crystal  space group  case  functional  remark  result
hexagonal Cu2ScMg (10-10)  P63/mmc  slab thickness = 3.8 Å  r2SCAN+rVV10  -  surface energy 1.84 J m-2
rhombohedral AlAgSe2 (11-20)  R-3m  slab thickness = 3.7 Å  MACE-MPA-0 (machine-learned potential)  -  surface energy 0.08 J m-2
cubic CuFeHf2 (110)  Fm-3m  slab thickness = 8.9 Å  HSE06  -  density of states N(E) averaged over approximately E_F ± 0.2 eV 0.523 states/eV per atom; spin polarization P close to the Fermi level -21.48 %; largest atomic spin magnetic moment 2.330 μ_B
Fe5Sb4  Imm2  -  PBEsol  -  density of states N(E) averaged over approximately E_F ± 0.4 eV 0.843 states/eV per atom; spin polarization P close to the Fermi level -32.79 %; largest atomic spin magnetic moment 2.090 μ_B
monoclinic Al2MgGeN4  Pm  O(N) defect (next to 1 Al, 1 Ge and 2 Mg), 1-in-16 replacement  HSE06  -  substitution energy E_sub -0.97 eV
monoclinic SnFe5  P2/m  -  v2-sregTM  -  calculated energy gap 0.00 eV
hexagonal W2NbZrN4  P-6m2  -  r2SCAN+SOC  doubtful: it includes the strain energy of another functional's geometry  ΔE_f -0.79 eV/atom
hexagonal CrTa3Se8  P-6m2  -  PBEsol  not the ground state  density of states N(E) averaged over approximately E_F ± 0.4 eV 0.641 states/eV per atom; spin polarization P close to the Fermi level 15.61 %; largest atomic spin magnetic moment 2.854 μ_B
Zr2Ti2C3  C2/m  -  HSE06  -  calculated energy gap 0.00 eV
orthorhombic CuSbTe  Pnma  -  SCAN+rVV10  doubtful: it includes the strain energy of another functional's geometry  ΔE_f -0.03 eV/atom
cubic BiInAg  F-43m  -  PBEsol+D3(BJ)  doubtful  density of states N(E) averaged over approximately E_F ± 0.2 eV 0.624 states/eV per atom; mean Fermi velocity ⟨v_F⟩ 8.039 10⁵ m/s
orthorhombic SnAl2Sr3Ge  Imm2  -  HSE06  -  calculated energy gap 0.00 eV